* the aqueous cleavage of the Si-N bond of SiF3-NHSiH3 (a cluster model of silicon nitride) by water (helped by H3PO4), 3 further explicit waters, etchant at 1 mol/L, associative path: DLPNO-CCSD(T)/CBS//B3LYP-D4 plus ωB97M-V/SMD solvation (remark: this method missed its lab check) reactant-complex free energy at 25 °C, referenced to the free reactants 23.2 kJ/mol, G_rel of the 1st intermediate (adduct, T = 25 °C, referenced to separated reactants) 25.1 kJ/mol, free energy at 25 °C of the second activated complex (2 hydrogen transfers) relative to the sum of the individual reactant free energies 56.3 kJ/mol, Gibbs free energy change from the separated reactants to the second intermediate, an adduct, at 25 °C -6.5 kJ/mol, Gibbs free energy of TS3 (Si-O bond formation) relative to the separated reactants at 25 °C 13.7 kJ/mol, Gibbs energy ΔG at 25 °C of the third intermediate (an adduct) referenced to infinitely separated reactants -14.5 kJ/mol
* the reaction CH3C(CH3)N* → CH3C(CH2)N* + H* on Mo(321): RPBE//rev-vdW-DF2 (remark: not checked against measurements) reaction energy with each species adsorbed separately -0.50 eV
* the gas-phase dissociative electron attachment e⁻ + Ni(MeCp)F → Ni(MeCp) + F⁻: ωB97M-V//ωB97X-D3(BJ) (remark: not checked against measurements) thermochemical onset at 0 K 1.85 eV
* Si(100)-(2×1), with one H on each dimer atom, reaction MoOCl4 → MoOCl3* + Cl* (opening one of the surface's Si-Si bonds), 1.18 nm² cell: optB88-vdW//r2SCAN+rVV10 (remark: not checked against measurements; the path was followed in a higher electronic state) reaction energy before product desorption, relative to the separated reactants -1.38 eV
* amorphous InGaZnO4 quenched at 3 K/ps, O atom (neighbours In at 2.06 Å (which has 6 O), In at 2.09 Å (5 O), In at 2.13 Å (6 O)), quenched structure 4, no defects, broadening of 1 eV, energy axis shifted so the ZnO peak matches experiment: r2SCAN with half a core hole (remark: such values missed their lab check; a learned potential made the glass) oxygen K-edge photoabsorption onset (defined by σ reaching 0.25 Mb) 531.14 eV, E_centroid (O K-edge XAS, 528–548 eV) 538.49 eV, 1st peak energy in O K-XANES (of 3 peaks) 533.1 eV, position of the 2nd of 3 oxygen K-edge absorption peaks 537.9 eV, O K-edge absorption peak energy (3rd of 3 peaks) 541.5 eV
* In-Ga-Zn oxide (amorphous, 2:1:2 metal atomic ratio), O atom (bonded to 2 In and 2 Zn; 3.01 Å from the defect) at interstitial H (charge -1; as H on metal; nearest metals Zn at 1.6 Å, In at 2.0 Å, Zn at 2.8 Å, Zn at 3.5 Å and Zn at 3.6 Å): HSE06 on r2SCAN geometries (remark: such values missed their lab check; a learned potential made the glass; usually not the lowest form at this charge) nuclear quadrupole coupling constant C_Q of ¹⁷O 3.14 MHz
* a 3-layer stack of H-MoTe2 in AbA BcB CaC stacking, sites lettered from the bottom, anions in capitals, in an applied vertical field D/ε0, positive upward, atoms held fixed, steps are vacuum above minus below, without the applied field's own drop: rev-vdW-DF2 (remark: not checked against measurements) electrostatic potential step Δφ at -2 V/nm -3955.7 mV, electrostatic potential step Δφ at -1 V/nm -2036.0 mV, electrostatic potential step Δφ at -0.4 V/nm -884.8 mV, electrostatic potential step Δφ at 0 V/nm -117.1 mV, electrostatic potential step Δφ at 0.4 V/nm 650.6 mV, electrostatic potential step Δφ at 1 V/nm 1801.7 mV
* Ru/Mo interface with (0001)_hcp ∥ (110)_bcc, most stable of 3 small samples, stacked bottom to top, 15:14 surface unit cells, max. strain 1.4%, 11° twist between close-packed directions, the two interfacial planes randomly intermixed (~25% of atoms exchanged): LAK + Landauer transport (remark: the same calculation in r2SCAN missed its lab check on sharp joins of pure metals; the mixing is imposed, and needn't be stable) area-specific resistance 0.822 fΩ m², ⟨R⟩ for electrons impinging from the bottom Ru lead 61.8 %, electron reflection coefficient R (mean), top Mo side incidence 43.7 %, area-normalized Landauer conductance 0.6416 ×10¹⁵ S/m²
* an isolated pair of neutral Li and Sc atoms, lowest electronic state found, head-on collision, by centre-of-mass energy: scalar-relativistic PBE0 (remark: not checked against measurements) closest-approach distance at 1 eV 1.825 angstrom, closest-approach distance at 3 eV 1.506 angstrom, closest-approach distance at 10 eV 1.176 angstrom, closest-approach distance at 30 eV 0.919 angstrom, closest-approach distance at 100 eV 0.634 angstrom, closest-approach distance at 300 eV 0.419 angstrom
* reactant complex (RC) of MoF6(g) + Si(NH2)(OSiH3)3(g) → Mo(NHSi(OSiH3)3)F5(g) + HF(g), singlet; second reactant: a molecular model of an amino group on oxide; surface modeled: silicon oxynitride: ωB97M-V//ωB97X-D3(BJ) (remark: not checked against measurements) ΔH(298 K) relative to separated reactants -47.2 kJ/mol
* bare TiN(100), reaction WF6 → WF6* (between the inhibitors) at a full inhibitor layer of acetylacetone (enol) (bound by Hacac → C5H7O2* + ½ H2; 3.4 per nm²), less one molecule per cell,, 1.78 nm² cell, gas at 10 Pa: transition-state theory on r2SCAN+rVV10 (remark: not checked against measurements; from a constrained structure, not a true saddle; its electronic state is in doubt; the adsorbed precursor is ionized, so this holds only at about one per cell; the top may be a constrained point on the way into the layer; with estimated vibrations) log10(A / s⁻¹) for the reaction from the adsorbed state at 400 °C 12.2, common logarithm of the forward reaction rate coefficient (per second, from the adsorbed state) at 400 °C 9.9
* clean NiSi(010) slab (Miller indices referred to the Pnma cell with b shortest), C atom (in CO; bonded to O, and to Ni of the surface) of reacted Mo(CO)6 (split into C5MoO5 (on Ni and Si) and CO (on Ni)), areal coverage of 0.89 per square nanometer: PBEsol ΔSCF on r2SCAN+rVV10 geometries (remark: not checked against measurements; the thin slab distorts; the surface is metastable, as it has a lower form; other products may be lower) chemical shift ΔE_b of the C 1s photoelectron line after adding the work function of the surface without adsorbates, taking C attached to O and Mo in gas-phase Mo hexacarbonyl as zero -2.34 eV
* La-doped wurtzite Al0.67Sc0.33N with La on 16.7% of cation sites, (0001) film, equibiaxial strain +1%, one SQS realization, cell contents Al24Sc16La8N48: LDA (remark: the same calculation in r2SCAN+rVV10 missed its lab check) electromechanical coupling coefficient k_t² 19.0 %
* a shorted capacitor of wurtzite Al0.67Sc0.33N (0001) between Nb-ended NbN(111) electrodes, 8 cation planes thick, ordered alloy with zigzag chains of the rarer cation, rock-salt NbN strained to fit the film, abrupt single-domain model, planes counted from the interface that the polarization points away from: r2SCAN+rVV10 (remark: not checked against measurements; the electrode is strained by up to 5.0%) out-of-plane polar displacement of cations relative to anions in cation layer 1 0.48 angstrom, out-of-plane polar displacement of cations relative to anions in cation layer 2 0.48 angstrom, out-of-plane polar displacement of cations relative to anions in cation layer 3 0.48 angstrom, out-of-plane polar displacement of cations relative to anions in cation layer 4 0.48 angstrom, out-of-plane polar displacement of cations relative to anions in cation layer 5 0.48 angstrom, out-of-plane polar displacement of cations relative to anions in cation layer 6 0.48 angstrom
* an isolated pair of neutral Cu and Ga atoms, lowest electronic state found, classical scattering by the repulsive part of the potential, by centre-of-mass energy: scalar-relativistic MP2 (remark: not checked against measurements; less sure, as one determinant describes the pair poorly) diffusion cross section at 100 eV 3.57 Å², diffusion cross section at 300 eV 2.28 Å²
* Cl_S defect in freestanding single-layer 2H-MoS2 at −2% biaxial strain: r2SCAN+rVV10 (remark: not checked against measurements) E_f(q=0), references Cl2 gas and α-S 1.06 eV
* monoclinic HfO2(010) between Mo(110) electrodes, O atom (bonded to 4 Hf at 2.08 to 2.17 Å; 4.1 Å into the monoclinic HfO2(010) from the electrode's outer plane) in a stack: r2SCAN ΔSCF (remark: atoms' shifts narrowly missed their lab check; one small model of the interface; the oxide's binding energies are probably too high) binding energy of the oxygen 1s core level from the Fermi energy, calibrated using one experimental line 531.50 eV
* chd adsorbed on Si/Ti-terminated C54-TiSi2(131) (axes a < b < c), chd: 1,3-cyclohexadiene: rev-vdW-DF2 (remark: this method missed its lab check on binding energies) free energy of adsorption with harmonic vibrational contributions at 200 °C and 10 Pa -0.48 eV, free energy of adsorption with harmonic vibrational contributions at 300 °C and 10 Pa -0.20 eV, free energy of adsorption with harmonic vibrational contributions at 400 °C and 10 Pa 0.08 eV
* cubic diamond (C), carbon self-interstitial, charge +1, spin 1/2, about D2 symmetry, nucleus: C with 4 C at 1.52 to 1.54 Å, 4.64 Å from the atom with the most spin, mean of 4 alike: r2SCAN on HSE06 geometries (remark: in a test radical the isotropic part was over 25% off the all-electron value) isotropic ¹³C hyperfine coupling constant 3.69 MHz, ¹³C anisotropic hyperfine parameter b (A∥ = a + 2b) 0.49 MHz
* a-Si3N4 surface bearing 4.3 NH2 groups and 4.3 NH groups per nm², reaction Ru(dmbd)(CO)3 → Ru(dmbd)(CO)2* + CO (Ru(dmbd)(CO)3 = tricarbonyl(2,3-dimethylbutadiene)ruthenium) at a full inhibitor layer of acetic acid (bound by AcOH + NH2* → C2H3O2* + NH3; 4.3 per nm²), 1.16 nm² supercell, gas pressure 10 Pa: transition-state theory on HSE06-D3(BJ)//r2SCAN+rVV10 (remark: not checked against measurements; a spectator ligand has slipped on or left its metal; its edge-sharing tetrahedra may be unusually reactive; one patch of a glass that a learned potential made; the slab has a lower form; with estimated vibrations) common logarithm of the net per-site reaction rate in s⁻¹ at 150 °C, competition from other reactions ignored -25.0, common logarithm of the net per-site reaction rate in s⁻¹ at 250 °C, competition from other reactions ignored -20.3, common logarithm of the net per-site reaction rate in s⁻¹ at 350 °C, competition from other reactions ignored -17.1
* monoclinic ZrO2, zirconium self-interstitial, charge state +3, total spin 1/2, approximate point group C1: PBEsol on HSE06 geometries integrated spin density summed over all O sites 0.27 electrons, integrated spin density summed over all Zr sites 0.73 electrons
* In2Bi [P6_3/mmc, #194], DFT-r2SCAN optimised crystal structure: r2SCAN + spin-orbit coupling + Boltzmann transport with a constant mean free path (remark: the same calculation in r2SCAN missed its lab check; without dispersion, so weakly bound layers or chains may lie too far apart; a component's sign depends on the scattering that is assumed) low-field ordinary Hall constant at 295 K for a field applied along the a direction (positive if hole-like) -5.22 ×10⁻¹⁰ m³/C, ordinary part of the weak-field Hall coefficient at 295 K for H//c (R_H < 0 if electron-like) -0.930 ×10⁻¹⁰ m³/C, 295 K ordinary Hall coeff. (low field, avg. over directions, − for electrons, + for holes) -3.79 ×10⁻¹⁰ m³/C
* bare Cu(111), ordered monolayer of the thiol C2H6S (R-SH → RS* + ½ H2, R = ethyl): BEEF-vdW on rev-vdW-DF2 geometries (remark: not checked against measurements; without the metal adatoms that real thiolates bind; a small difference, which magnifies errors) reaction energy per additional molecule as coverage goes from 3.64 to 4.55 nm⁻² (negative if favourable) -0.9 eV, reaction energy per additional molecule as coverage goes from 4.55 to 5.21 nm⁻² (negative if favourable) -0.5 eV
* AsGaIn≡As• near Al2O3 on As-terminated In0.5Ga0.5As(001), d = 0.9 Å into In0.5Ga0.5As, interface 1: upper As-term. In0.5Ga0.5As(001)/Al2O3: HISS (remark: one site in one model; the carrier is trapped on other atoms nearby; the same calculation in HSE06 failed its lab check on Si and SiC) ε(0/-1) − E_VBM, In0.5Ga0.5As 0.33 eV
* Ru(0001) surface with a 1/4 ML p(2×2) oxygen adlayer in hcp hollow sites, Hf atom (in C11H13Hf; bonded to 11 C, and to O of the surface) of reacted HfCp2Me2 (split into C11H13Hf (on O) and CH3 (on Ru)), areal coverage of 0.99 per square nanometer: RPBE ΔSCF on r2SCAN+rVV10 geometries (remark: its lab check passed, but had no case like this; its calibration, in a metal, may not carry over; other products may be lower; less sure for a transition metal in a compound) binding energy E_b of the hafnium 4f7/2 level with respect to the Fermi energy after calibration to one experimental line 15.54 eV
* gas-phase dissociation AlCl2(NEtMe) → AlCl2 + NEtMe: B2GP-PLYP-D3(BJ)//ωB97X-D3(BJ) (remark: not checked against measurements) ΔE_diss(0 K) 3.98 eV
* gas-phase cleavage of the Ca⁺–I bond in CaI⁺ to give Ca⁺ and I: ωB97M-V//ωB97X-D3(BJ) (remark: not checked against measurements) fragmentation energy at 0 K 2.84 eV
* TiN/Al0.67Sc0.33N/TiN stack in short circuit ((0001)-oriented wurtzite film, Ti-terminated (111) electrodes), 8 cation planes thick, ordered alloy with zigzag chains of the rarer cation, at +2% biaxial strain, rock-salt TiN strained to fit the film, abrupt single-domain model: r2SCAN+rVV10 (remark: this method missed its lab check; includes any change in the interface's bonding) electron barrier change ΔΦ_n upon polarization switching (away from the electrode minus toward it) -1.05 eV, change in electron barrier height on polarisation reversal (away from the electrode minus towards it, rescaled to a thick film) -0.93 eV, screening length λ_eff -0.045 angstrom
* reaction TaF2(NH2)(g) + e⁻ → TaF(NH2)⁺(g) + F⁻(g) + e⁻: PBE0-D3(BJ)//ωB97X-D3(BJ) (remark: not checked against measurements; a ground state's spin is unsure) thermochemical onset at 0 K 10.32 eV
* Cl-covered Si0.5Ge0.5(001)-(2×1) under −2.0% epitaxial strain, commensurate with Si, reaction SiH4(g) + Cl* → H* + SiH3Cl(g) (exchange with a surface group; the two bonds swap partners) at a surface Si atom, surface cell area 2.36 nm²: transition-state theory on ωB97M-V//r2SCAN+rVV10 with a CCSD(T) cluster correction (remark: not checked against measurements; one random arrangement of the alloy) log10 of the reaction rate per free site in s⁻¹ from the gas at 1 Torr and 400 °C -8.8, log10 of the reaction rate per free site in s⁻¹ from the gas at 1 Torr and 600 °C -6.1, log10 of the reaction rate per free site in s⁻¹ from the gas at 1 Torr and 800 °C -4.3, log10 of the reaction rate per free site in s⁻¹ from the gas at 1 Torr and 1000 °C -3.0
* aqueous half-reaction [Ir(OH)5(H2O)]⁻ + e⁻ ⇌ [Ir(OH)5(H2O)]²⁻: ωB97M-V/C-PCM//B3LYP-D4 with no outer waters and a literature proton hydration energy (remark: the same calculation in ωB97M-V/SMD missed its lab check) standard electrode potential relative to the standard hydrogen electrode (SHE) -0.70 V
* HfZrO4 [P-1, #2], interstitial fluorine, ordered phase of the alloy: HSE06 (remark: a lower state may be missing; the guest may have taken a host atom's site; this method missed its lab check) highest stable charge q 1 e